fluorinated wurtzite ZnO(10-10), with 11.9 F per nm², surface O atom (bonded to 3 Zn; 2.7 Å below the adsorbate-free surface's top heavy atom) beside intact adsorbed aniline, coverage 0.75 per nm² by PBEsol ΔSCF on r2SCAN+rVV10 geometries (remark: its lab check passed, but had no case like this; the surface is metastable, as it has a lower form; a bond of the surface opens) → O 1s core ionization energy (relative to the vacuum level of the surface with no adsorbate, calibrated using one experimental peak) 536.63 eV, ΔEB(O 1s) relative to the substrate line -0.56 eV
TaN (space group Fm-3m) by PBEsol + non-self-consistent spin-orbit coupling on rescaled r2SCAN geometries (remark: not checked against measurements) → bulk ballistic G/A along [1-21] (T = 300 K) 1.59 ×10¹⁵ S/m²
quartz (SiO₂) (space group P3₂21), Liᵢ-N_O associate, net spin 1 μB at charge -1 and 0 μB at charge -2, in a metastable form at charge -1 by r2SCAN meta-GGA (remark: one charge is never the lowest (negative U); the pair isn't bound at some charges; one vibration describes it poorly; from an extrapolated curve; such values missed their lab check) → Huang–Rhys factor on the q = -2 potential energy surface, starting from the q = -1 structure 100
SiF4 adsorbed on bare β-Ga2O3(010), coverage 0.73 per nm², intact by rev-vdW-DF2//r2SCAN+rVV10 (remark: not checked against measurements; the surface is metastable, as it has a lower form; at best metastable, as a reacted form is lower in r2SCAN+rVV10) → electronic adsorption energy ΔE_ads, exothermic negative -1.68 eV
Ir(CH₂CHCH₂)(CO)₃(a) → Ir(CH₂CCH₂)(CO)₃(a) + H(a) on the Ir(211) surface with a preadsorbed hydrogen density of 5.5 atoms/nm², 1.82 nm² cell by harmonic transition-state theory on r2SCAN+rVV10//rev-vdW-DF2 (remark: the same calculation in rev-vdW-DF2 missed its lab check on clean surfaces' barriers; an adsorbed state may be short-lived; it may split as it lands; may be too fast, as any rise to the separated fragments isn't counted) → log10 of the rate constant of the forward reaction in s⁻¹ at 200 °C 11.6, log10 of the rate constant of the forward reaction in s⁻¹ at 300 °C 11.7, log10 of the rate constant of the forward reaction in s⁻¹ at 400 °C 11.8
gaseous Cr(CO)5(NCMe), name: (acetonitrile)pentacarbonylchromium by ωB97X-D3(BJ) → shortest Cr–C bond length (central atom to ligand) 1.860 Å, center-to-ligand d_max(Cr–C) 1.907 Å, interatomic distance d(Cr-N) 2.067 Å, narrowest C–Cr–C angle 90 deg, largest angle subtended at Cr by two C atoms 180 deg, min ∠C-Cr-N 90 deg
solid Fe(C9H10BN6)2 (C9H10BN6 has SMILES c1cnn([BH-](n2cccn2)n2cccn2)c1), molecular crystal, space group P42/ncm, 4 formula units per primitive cell by rev-vdW-DF2 (remark: this method missed its lab check on differences between like compounds; probably too high, as the crystal has no thermal expansion or disorder) → Δ_subS at 298 K and 1 bar 219 J/(mol K)
wurtzite GaN (space group P63mc), Sc on Ga's site next to interstitial H, charge -1, atom: Ga with 1 H at 1.85 Å and 4 N at 1.95 to 2.02 Å, 1.9 Å from the defect by PBEsol ΔSCF on r2SCAN geometries (remark: such values missed their lab check, which had only other elements) → Ga 2p core-level binding energy shift from the defect-free crystal -0.70 eV
addition OsO₄(g) + GeH₄(g) → OsO₂(GeH₃O)(OH)(g) by r2SCAN-D4//ωB97X-D3(BJ) (remark: not checked against measurements) → reaction enthalpy ΔHr (298 K) -86.1 kJ mol⁻¹
AlH2Cp adsorbed on Al/Ru-terminated RuAl(110) by RPBE//rev-vdW-DF2 (remark: the same calculation in rev-vdW-DF2 missed its lab check; an adsorbate's ring lies on the surface, and has nearly left its metal) → formation energy (against AlH2Cp(g)) -2.73 eV, energy of formation from Al(s), CH₄(g) and H₂(g) 4.43 eV
In-Ga-Zn oxide (amorphous, 3:2:1 metal atomic ratio), In atom (bonded to 6 O at 2.12 to 2.23 Å), defect-free, quenched sample 5 by r2SCAN with semicore states (remark: such values missed their lab check, which had only other elements; a learned potential made the glass) → indium-115 quadrupolar coupling C_Q 153 MHz
a-Al₂O₃ (7.2 OH/nm²), C atom (in C16H41N4Ta; bonded to N and 3 C) of reacted Ta(NtBu)(NEt2)3 (turned into C16H41N4Ta (with H2 from the slab, on O)), coverage 0.45 per nm² by r2SCAN ΔSCF on r2SCAN+rVV10 geometries (remark: not checked against measurements; one small patch, and a learned potential made the glass; the surface is metastable, as it has a lower form; other products may be lower) → core-level C 1s binding-energy shift (relative to C bonded to N and 3 C in gaseous Ta(NtBu)(NEt2)3) -0.04 eV, initial-state part of the C 1s shift (relative to C bonded to N and 3 C in gaseous Ta(NtBu)(NEt2)3) 0.48 eV, final-state (screening) part of the C 1s shift (relative to C bonded to N and 3 C in gaseous Ta(NtBu)(NEt2)3) -0.52 eV
reaction CH₃C* → CH₃* + C* on Mo/Si-terminated tetragonal MoSi₂(110) by r2SCAN+rVV10//rev-vdW-DF2 (remark: the same calculation in rev-vdW-DF2 missed its lab check) → Ea from the adsorbed reactant 1.91 eV
orthorhombic Si₂CN₄ (space group Aea2), Arᵢ by DD-RSH-CAM (remark: the carriers may be the host's own; a lower state may be missing; a charge may not be stable; this method missed its lab check) → lowest stable defect charge state -4 e
cubic AlN (space group F-43m), cleavage along the (111) plane by r2SCAN meta-GGA (remark: this method missed its lab check; may depend on the slab's thickness; leaves out plastic flow and lattice trapping) → Griffith fracture toughness K_Ic (min. over crack front orientations) 1.48 MPa m^0.5, highest mode-I Griffith critical stress intensity KG among all crack-front directions 1.51 MPa m^0.5
amorphous SiO₂ capped with amorphous HfO₂, O atom (bonded to 1 H at 0.98 Å, 1 Si at 1.66 Å and 1 Hf at 2.35 Å; bonded to the added H; 0.7 Å into the amorphous SiO2 from the interface) at interstitial H (charge +1; 0.9 Å into the amorphous SiO2 from the interface) in a stack by r2SCAN ΔSCF on HSE06 geometries (remark: atoms' shifts narrowly missed their lab check; one small model of the interface) → XPS binding-energy shift of O 1s from the same atom's defect-free value 2.96 eV
fluorinated m-ZrO₂(-111) slab with F coverage of 18.0 nm⁻², recoil ejection of ZrF from the surface, kick along the outward normal to the group ZrF as a whole with ligands that it shared with its neighbours, which has 3 Zr-O, 3 Zr-F and 1 F-Zr bonds to the surface and whose Zr lies 2.30 Å below the highest atom, 1.33 nm² cell at 0 K, one trajectory after a recoil of 17.5 eV by r2SCAN molecular dynamics (remark: may be off, as the trajectory didn't conserve energy well) → potential energy gain after 365.72 fs 10.48 eV
h-BN (space group P63/mmc), Al on B's site next to B on N's site, at the measured lattice, charge +2, atom: B with 3 N at 1.53 to 1.67 Å and 1 Al at 2.11 Å, part of the defect by PBEsol ΔSCF on r2SCAN geometries (remark: such values missed their lab check, which had only other elements) → B 1s core-level binding energy shift from the defect-free crystal 2.21 eV
O vacancy with added H near the interface of orthorhombic Hf₀.₅Zr₀.₅O₂(100) on amorphous SiO₂, 0.7 Å into the orthorhombic Hf0.5Zr0.5O2 from interface 1 by HSE06 hybrid DFT (remark: one site in one model; the defect moves or rebonds away from this site; the passivant doesn't stay bonded at the defect; includes a wider rearrangement of the stack; its depth differs with its charge; not checked against measurements) → binding energy (positive if bound) relative to interstitial H 6.2 Å into the orthorhombic Hf0.5Zr0.5O2 (Fermi level at the VBM of orthorhombic Hf0.5Zr0.5O2) 0.61 eV, binding energy (positive if bound) relative to interstitial H 6.2 Å into the orthorhombic Hf0.5Zr0.5O2 (Fermi level at mid-gap of orthorhombic Hf0.5Zr0.5O2) 0.61 eV
splitting of chemisorbed SiH₃I into adsorbed SiH₃ and an iodine adatom on Si-terminated Mo₅Si₃(110) by harmonic transition-state theory on rev-vdW-DF2 (remark: this method missed its lab check on barriers; it probably has a faster way to split; only an estimate, as no saddle converged) → log10 of the rate constant of the forward reaction in s⁻¹ at 200 °C 8.8, log10 of the rate constant of the forward reaction in s⁻¹ at 300 °C 9.4, log10 of the rate constant of the forward reaction in s⁻¹ at 400 °C 9.8, log10 of the reverse rate constant in s⁻¹ at 300 °C, per site at unit coverages -1.0, log10 of the reactive sticking probability at 300 °C 0.0
the reaction AlCl3* → AlCl2* + Cl* on Al/Cu-terminated η2-CuAl(001) (axes b < c < a) by rev-vdW-DF2 (remark: this method puts whole depositions too far uphill) → reaction energy with each species adsorbed separately 0.15 eV
adsorbate-free Ru (0001) facet, C atom (bonded to O and 2 C, and to Ru of the surface; C-O 1.30 Å, C-C 1.46 to 1.49 Å, C-surface Ru 2.48 Å) of intact adsorbed Ru(acac)3, coverage 0.63 per nm² by r2SCAN+rVV10 (remark: partly dissociated, with a bond stretched by over 18%) → height above the topmost non-hydrogen atom of the adsorbate-free surface 2.1 Å
SiO2 on Si(001), Si dangling bond (backed by three Si, a centre of the Pb family) near the interface, 0.9 Å into the Si from interface 1, total charge 0, reaction: Si-Cl + H2O → Si-OH + HCl by r2SCAN meta-GGA (remark: one path at one site in one model; the products have a lower arrangement; not checked against measurements) → reverse barrier 0.03 eV, energy difference between final and initial states, E_f − Ei 1.51 eV
stibnite Sb₂S₃, P_S, on the 4c site with 3 Sb neighbours at a mean 2.72 Å by HSE06 hybrid DFT (remark: an unsure finite-size correction; not checked against measurements) → ε(−/5+) − Ev 0.70 eV, Ec − ε(−/5+) 1.14 eV